DFT results

According to ωB97X-D3(BJ), the reactant complex of the gas-phase ligand exchange Rh(acac)3 + AlH3 → RhH(acac)2 + AlH2(acac) (singlet; acac: acetylacetonate) has an entropy minus the summed entropies of the isolated reactants, all at 1 bar and 298 K of -147.3 J/(mol K) and a net charge of the first reactant fragment from Hirshfeld population analysis of 0.35 e. At the ωB97X-D3(BJ) level, an intermediate in the gas-phase formation of Ta(CH$_{3}$)F$_{4}$ and Al(CH$_{3}$)$_{2}$F from TaF$_{5}$ and Al(CH$_{3}$)$_{3}$ via ligand exchange (singlet state, after bond formation but before bond cleavage) shows an entropy minus the summed entropies of the isolated reactants, all at 1 bar and 298 K of -175.8 J/(mol K) and a net charge of the first reactant fragment from Hirshfeld population analysis of -0.10 e. At the ωB97X-D3(BJ) level, the product complex of the gas-phase ligand exchange AlF3 + SiH2I2 → AlF2I + SiH2FI (singlet) shows an entropy minus the summed entropies of the isolated reactants, all at 1 bar and 298 K of -144.4 J/(mol K) and a net charge of the first reactant fragment from Hirshfeld population analysis of -0.16 e. According to ωB97X-D3(BJ), the reactant-side complex (gas-phase silylation, RhCl3 + SiH4 → Rh(SiH3)Cl2 + HCl) (singlet spin state) (remark: a ground state's spin is unsure) has an entropy minus the summed entropies of the isolated reactants, all at 1 bar and 298 K of -141.6 J/(mol K).